Computed values

trigonal InSb₄Te₇ (P3̄m1), -1.6% biaxial strain in the (0001) plane by r2SCAN+D3(BJ) -> out-of-plane strain ε⊥ for the (0001) orientation 1.722 %